At the DFT (PBEsol) level, C7 Si6 Sn1 [R3m] shows a ΔE$_f$ of -0.04 eV per atom.